Calculated properties

first-order saddle point on the gas-phase protolysis pathway from MoCl$_2$F$_4$ + HCl to MoCl$_3$F$_3$ + HF, on the singlet potential energy surface
functional: ωB97X-D3(BJ)
H···F separation in the nascent bond: 1.24 angstrom
Mayer bond order of the forming H-F bond: 0.33

α-cristobalite SiO2(101) with 4.9 single silanols per nm², reaction O-Al(iBu)2* + H → O-Al(iBu)* + isobutane (ligand's removal by a hydrogen atom; following O-H* + Al(iBu)3 → O-Al(iBu)2* + isobutane; the grafted Al is bonded to one O and one OH of the surface), 1.63 nm² cell
functional: HSE06-D3(BJ)//r2SCAN+rVV10
remark: not checked against measurements; a lower path may exist
E$_{act}$ (adsorbed reactants → TS): 0.70 eV
barrier height measured from the separated reactants: 0.75 eV
reverse activation energy relative to the adsorbed products: 1.87 eV
overall barrier for reaction and desorption, taken as the largest uphill energy difference from any earlier to any later state: 0.75 eV

TaB$_2$ [P6/mmm], added Re atom, having replaced one B by kick-out, that B pushed off its site
functional: r²SCAN
μ(Re): 0 Bohr magnetons
relaxation volume: 27.7 Å³
minimum Re-B distance: 1.99 angstrom

(0001) face of beta-Si$_3$N$_4$ carrying 6.0 NH$_2$ sites and 6.0 NH sites per nm², band of the Si-N stretch of NH2 bonded to Si (mixed with the motion of the slab's own bonds; 5 modes per cell) at the reacting site before the step N-H* + Hf(NMe2)4 → N-Hf(NMe2)3* + HNMe2, computational cell 1.5 nm² in area
functional: r2SCAN+rVV10
remark: not checked against measurements
infrared band strength per cell for out-of-plane polarisation: 110 km/mol

clean Co(0001), reaction AlCl3 → AlCl2* + Cl* (dissociative adsorption), slab model with a 0.84 nm² lateral cell
functional: r2SCAN+rVV10
remark: not checked against measurements; other bonds change too
energy of the product relative to the separated reactants: -2.46 eV

Rh [Fm-3m], random distribution of Sn on the Rh sublattice, concentration of 5.8 per 100 host sites
functional: GGA-PBEsol
atomic RMSD from ideal lattice sites: 0.05 angstrom
max. principal strain vs. ideal crystal of equal volume, any cell, ±2 % points: 0.1 %

amorphous indium-zinc oxide (1:5 In:Zn), O atom (bonded to 2 In and 2 Zn; 2.65 Å from the defect) at an O vacancy (charge +2; the missing O was bonded to 1 In and 3 Zn; nearest metals Zn at 1.7 Å, Zn at 1.9 Å, Zn at 2.5 Å, In at 2.7 Å and Zn at 3.3 Å)
functional: r²SCAN
remark: not checked against measurements; a learned potential made the glass; includes a lasting rearrangement of the glass; without the cell's charged background, about 0.2 eV higher per unit of positive charge; with the core hole its sign may differ
initial-state contribution to the O 1s binding energy shift from the average over O atoms in the defect-free film: 0.59 eV
initial-state contribution to the O 1s binding energy shift, referenced to the same atom with no defect present: 0.29 eV

a-Na$_2$Si$_2$O$_5$, one H2O molecule, at one cell's bottleneck, in a ring of 4 Na, 2 Si and 6 O atoms, centred 1.94 Å from the nearest atom of the undisturbed glass, closest contact H to O 1.48 Å
functional: transition-state theory on r2SCAN+rVV10
remark: not checked against measurements; a learned potential made the glass; bonds of the glass change; may hold only below about 10^-8 Pa; for the intact gas, which may also react with the glass; one of the path's saddles is unconfirmed, so the barrier may be too low; a lower path may be missing; uncertain by an order of magnitude or more; a real film may be far more permeable
log₁₀ gas permeability in mol·m/(m²·s·Pa), that cell, dilute limit, 25 °C: -20.0

interstitial O in a non-crystalline In-Ga-Zn mixed oxide (In:Ga:Zn = 1:3:2 by moles of metal), at a site where it rests at charge 0 as a peroxide ion, with O bonded to Ga at 1.94 Å, Ga at 2.12 Å, and O bonded to Zn at 2.02 Å, Ga at 2.16 Å, Zn at 2.19 Å
functional: HSE06 (relaxed in HSE06)
remark: a learned potential made the glass; not checked against measurements, and a related check on crystals missed; one site in one model
(2-/0) charge transition level above the VBM: 1.09 eV

diffusion of the W self-interstitial along the (103)[010] symmetric tilt grain boundary in C11b WSi2
functional: GGA-PBEsol
remark: not checked against measurements; a path might leave an antisite behind; may depend on the cell's width
diffusion barrier along [-301]: 3.84 eV
lowest-direction migration energy relative to bulk: 0.65 eV
migration barrier in the easiest direction minus the bulk's, plus the segregation energy: -2.59 eV

free monolayer of h-BN, one impact of a neutral 25 eV Ar atom, incident along the normal, aimed at a point 0.1 Å from the highest B atom, on a line that passes 0.10 Å from B at the top and 1.38 Å from N at the top, slab at 0 K, at the moment of the greatest force on the projectile
functional: r²SCAN
remark: not checked against measurements; one trajectory, not a mean
potential energy relative to the slab at rest and the projectile at infinity: 13.38 eV

low-density a-InGaZnO$_4$ (4.75 g/cm³) with interstitial H, site mean
functional: HISS + transition-state theory with r2SCAN prefactors
remark: a learned potential made the glass; not checked against measurements; in r2SCAN it would probably ionise first at some sites; a larger cell would probably lower r2SCAN's barrier at some sites
log10 of the hop rate (s⁻¹) for the lowest-barrier jump of metal-bound H to form a hydroxyl, charge state -1, 100 °C: -4.3
log10 of the hop rate (s⁻¹) for the lowest-barrier jump of metal-bound H to form a hydroxyl, charge state -1, 250 °C: 0.7

hydrogenated amorphous silicon, with 10% H (modelled as H12Si108), reaction Si-H + HCl → Si-Cl + H2 of one molecule with one Si-H bond, at one 1.5 Å bond picked as typical, with the attacked Si bonded to H at 1.50, Si at 2.38, Si at 2.39 and Si at 2.41 Å, and the leaving H to 1 Si
functional: r2SCAN+rVV10
remark: not checked against measurements; a learned potential made the glass; some cells of the glass have a lower form
energy of the pre-reaction complex relative to the gas-phase molecule and the bare glass: 0.81 eV

amorphous In-Ga-Zn oxide (In:Ga:Zn = 3:2:1), In atom (with a share of the trapped electrons; neighbours O at 2.11, 2.17, 2.20 and 2.31 Å; nearest metal Ga at 2.64 Å; 1.86 Å from the defect) at an O vacancy with one H 2.9 Å away (charge -1; as H on metal; the missing O was bonded to 1 In, 1 Ga and 2 Zn; the metals nearest to the vacant site are Ga at 1.7 Å, In at 1.9 Å, Zn at 2.2 Å, Zn at 2.3 Å and In at 3.6 Å)
functional: LAK on r2SCAN geometries
remark: such values missed their lab check, which had only other elements; a learned potential made the glass; it may ionize in a larger cell; metals trap two of the electrons, and in HSE06 such forms are almost never as stable as charge +1
QCC C_Q for In-115: -219 MHz
η$_Q$: 0.68

α-Al2O3 [R-3c], Mg on Al's site next to interstitial Cu, charge +1, spin 1/2, about C1 symmetry, nucleus: Mg with 6 O at 1.91 to 2.08 Å and 1 Cu at 2.20 Å, part of the defect, 2.2 Å from the atom with the most spin
functional: HSE
remark: the isotropic part lacks core polarization
A$_{iso}$(²⁵Mg): 1.37 MHz
²⁵Mg axial hyperfine parameter b (A∥ = a + 2b): -0.23 MHz

a shorted capacitor of wurtzite Al0.67Sc0.33N (0001) between Mo(110) electrodes, 8 cation planes thick, ordered alloy with zigzag chains of the rarer cation, bcc Mo strained to fit the film, single domain, with Ti in place of the metal of the electrode's first plane at its top interface, polarized away from the top interface
functional: TASK on r2SCAN+rVV10 geometries
remark: not checked against measurements
normal component of the electric field within the film (negative if directed against the polarisation): 6.6 MV/cm

one H2 molecule on free-standing graphene with a four-atom hole (one C and its three neighbours), physisorbed configuration
functional: r2SCAN+rVV10
COM distance from the sheet midplane: 2.54 angstrom
in-plane radial distance r of the center of mass from the defect center: 0.04 angstrom
tilt of the molecule's axis away from the membrane normal: 86 °
Bader charge q of the molecule: 0.00 e
shortest H(molecule)–C(sheet) distance: 3.12 angstrom
intramolecular H–H distance: 0.742 angstrom

freestanding (201)-oriented antipolar Pbca Hf$_{0.5}$Zr$_{0.5}$O$_2$ thin film with a thickness of 8 cation layers, hkl relative to a 10.0 Å × 5.2 Å × 5.1 Å cell, alternating Hf and Zr cation planes, each surface covered with 6 H$_2$O per 75 Å² cell
functional: r2SCAN+rVV10
remark: this method missed its lab check
surface energy per unit area (mean of both faces, relative to the crystal and free H2O at 0 K): -0.1 J/m2
integral adsorption energy per H$_2$O, starting from the uncovered film (negative for exothermic uptake): -1.503 eV

Ti(CH3)2Cp2 adsorbed on Si/Ti-terminated C54-TiSi2(131) (axes a < b < c)
functional: detailed balance with unit sticking on r2SCAN+rVV10//rev-vdW-DF2
remark: the same calculation in rev-vdW-DF2 missed its lab check on binding energies
log10 of the desorption rate constant in s⁻¹ at 200 °C: -2.7
log10 of the desorption rate constant in s⁻¹ at 300 °C: 0.9
log10 of the desorption rate constant in s⁻¹ at 400 °C: 3.4

a single Zn adatom on monolayer MoTe2
functional: HSE06//r2SCAN+rVV10
remark: the same calculation in r2SCAN+rVV10 missed its lab check on barriers
activation energy for adatom hopping along the easiest direction: 0.019 eV

gas-phase proton-transfer reaction SiF(CH$_3$)$_3$ + HF → SiF$_2$(CH$_3$)$_2$ + CH$_4$
functional: transition-state theory with Eckart tunneling on r2SCAN-D4//ωB97X-D3(BJ)
remark: the same calculation in ωB97M-V missed its lab check on rates
log₁₀ of the rate coefficient in cm³ molecule⁻¹ s⁻¹ at 100 °C in the high-pressure limit: -28.1
log₁₀ of the rate coefficient in cm³ molecule⁻¹ s⁻¹ at 200 °C in the high-pressure limit: -25.0
log₁₀ of the rate coefficient in cm³ molecule⁻¹ s⁻¹ at 300 °C in the high-pressure limit: -23.0
log₁₀ of the rate coefficient in cm³ molecule⁻¹ s⁻¹ at 400 °C in the high-pressure limit: -21.5

step Al(C$_2$H$_5$)$_2$I* → Al(C$_2$H$_5$)I* + C$_2$H$_5$* on the θ phase of CuAl$_2$, (101) facet, Al/Cu-terminated
functional: harmonic transition-state theory on RPBE//rev-vdW-DF2
remark: a bond is so stretched that an adsorbate may be little more than its pieces; the barrier may be far too high, as the path may not begin at the reactant's lowest pose; no saddle was found on the path
log10(k$_f$/s⁻¹) at 200 °C: 7.8
log10(k$_f$/s⁻¹) at 300 °C: 8.7
log10(k$_f$/s⁻¹) at 400 °C: 9.4

clean Ir(111), ordered monolayer of the amine C12H27N (R-NH2 → RNH2*, R = dodecyl), coverage 5.24 molecules nm⁻², 1 per surface cell
functional: optB88-vdW on rev-vdW-DF2 geometries
remark: this kind of calculation missed its lab check; such changes were mostly too negative; noisy by about 0.05 eV
work function change upon coating: -3.69 eV

amorphous In-Zn oxide (In:Zn = 2:1), O atom (bonded to 3 In; 3.74 Å from the defect) at interstitial H (charge +1; as a hydroxyl; nearest metals Zn at 2.4 Å, In at 2.6 Å, In at 2.7 Å, In at 2.7 Å and Zn at 3.0 Å)
functional: r²SCAN
remark: not checked against measurements; a learned potential made the glass; includes a lasting rearrangement of the glass; without the cell's charged background, about 0.2 eV higher per unit of positive charge; with the core hole its sign may differ
initial-state contribution to the O 1s binding energy shift from the average over O atoms in the defect-free film: -0.11 eV
initial-state contribution to the O 1s binding energy shift, referenced to the same atom with no defect present: 0.06 eV

C dangling bond back-bonded to three Si atoms near the interface of SiO$_2$ on the polar (0001) and (000-1) faces of 4H-SiC, 0.8 Å into the 4H-SiC from interface 2, the C face, (000-1), of 4H-SiC against SiO2, total charge 0, reaction: C-H + HF → C-F + H2
functional: r2SCAN+rVV10 + transition-state theory with a kT/h prefactor
remark: one path at one site in one model; an end point may not be fully relaxed; not checked against measurements
lg(k$_f$/s⁻¹), ZPE-corrected, at 125 °C: -47.9
lg(k$_f$/s⁻¹), ZPE-corrected, at 400 °C: -22.8
log10 of the reverse-reaction rate per second with zero-point vibrational energy correction, 125 °C: -23.9
log10 of the reverse-reaction rate per second with zero-point vibrational energy correction, 400 °C: -8.7

amorphous indium-gallium oxide (2:1 In:Ga), In atom (bonded to 6 O at 2.06 to 2.46 Å), sample 7, generated by quenching, no defect introduced
functional: r2SCAN with semicore states
remark: such values missed their lab check, which had only other elements; a learned potential made the glass; the sign means little, as η is near 1
QCC C_Q for In-115: 228 MHz

transition state of the gas-phase insertion MoCp2Cl2 + SiCl2 → Mo(SiCl3)Cp2Cl, on the singlet potential energy surface
functional: ωB97X-D3(BJ)
remark: spin-contaminated
interatomic distance R(Mo-Cl) of the cleaving bond: 2.97 angstrom
Mo-Cl Mayer bond order (breaking bond): 0.33
Mo···Si separation in the nascent bond: 3.22 angstrom
Mayer bond order of the forming Mo-Si bond: 0.37
Si···Cl separation in the nascent bond: 2.17 angstrom
Mayer bond order of the forming Si-Cl bond: 0.90

GaN, Fe$_{\mathrm{Ga}}$-Mg$_{\mathrm{Ga}}$, charge 0, spin 2, about Cs symmetry, nucleus: Ga with 4 N at 1.93 to 1.96 Å, 3.2 Å from the atom with the most spin, mean of 2 alike
functional: r2SCAN on HSE06 geometries
remark: the isotropic part lacks core polarization; in a test radical the isotropic part was over 25% off the all-electron value
Fermi contact term for ⁶⁹Ga: 18.8 MHz
⁶⁹Ga anisotropic hyperfine parameter b (A∥ = a + 2b): 2.39 MHz

clean Ag(111), ordered monolayer of the carboxylic acid C7HF5O2 (R-COOH → RCOO* + ½ H2, R = pentafluorophenyl), coverage 3.97 molecules nm⁻², 2 per surface cell
functional: rev-vdW-DF2
remark: not checked against measurements
SAM formation energy per molecule vs the unfunctionalized surface and gas-phase precursor (negative if exothermic): -0.75 eV
area-normalised energy of reaction between the uncoated substrate and the vapour (negative when exothermic): -3.0 eV/nm²
work function of the bare surface: 4.78 eV

GeAsSe [Pnna], interstitial Si
functional: G₀W₀@r2SCAN + r2SCAN+rVV10 relaxation energies
remark: a lower state may be missing; the guest may have taken a host atom's site; a charge may not be stable; not converged with the cell's size; not checked against measurements
(-/0) charge transition level above the VBM: 1.83 eV

α-In$_2$Se$_3$-type monolayer of AlGaSSe$_2$ with Se-Al-S-Ga-Se stacking from the bottom, relaxed from a polar seed structure with metal-anion tetrahedra below and octahedra above
functional: r2SCAN+rVV10
remark: not checked against measurements; the polar form has no barrier to reversal; another form is lower than the polar one
height difference h between the uppermost and lowermost atomic planes: 6.06 angstrom
central-anion displacement above the metal mid-height: 0.318 angstrom
2D electric polarization along the upward surface normal: -12.78 pC/m
electrostatic potential step ΔV (upper minus lower vacuum): -1.443 V

3C-SiC [F-43m], Mg on Si's site, 3C polytype, charge +1, spin 3/2, about Td symmetry, nucleus: C with 4 Si at 1.88 to 1.89 Å, 2.92 Å from the atom with the most spin, mean of 12 alike
functional: PBEsol on HSE06 geometries
¹³C isotropic hyperfine parameter a$_{iso}$: 2.34 MHz
anisotropic ¹³C HFC A$_{aniso}$ (A∥ = A$_{iso}$ + 2A_aniso): 1.95 MHz
spin density integrated over the atom's Voronoi cell: 0.054 electrons